First-principles data

Formula & Symmetry & Theory & Magnetic moment per atom [μB/atom] \\
\hline
ThMnI$_6$ & #148 & r2SCAN+U+rVV10 & 0.0 \\
Ba2RuPo6 & Fm-3m & r2SCAN+rVV10 & 0.0 \\
Fe$_4$CdCuO$_8$ & #8 & r2SCAN+U & 0.8 \\
K2ZrP2 & Ibam & PBE & 0.0 \\
VAg$_2$LiO$_4$ & #7 & r2SCAN & 0.0 \\
K₃TiCl₂F₄ & Pmna, #53 & r2SCAN+U & 0.0 \\
PdCuNa$_2$Cl$_6$ & #11 & r2SCAN+rVV10 & 0.0 \\
Pb$_2$Rb$_2$O$_3$ & #199 & r2SCAN+rVV10 & 0.0 \\